Simulation summary

[RPBE] grain-boundary diffusion of Zn along the (20-21)[1-210] symmetric tilt boundary of hcp Ru (remark: the same calculation in r2SCAN missed its lab check): activation energy including any defect formation (along [1-210]) = 2.90 eV, activation energy including any defect formation (along [10-1-4]) = 4.24 eV, activation energy in the easiest direction minus the bulk's = -1.50 eV, activation energy in the easiest direction minus the bulk's, plus the segregation energy = -2.23 eV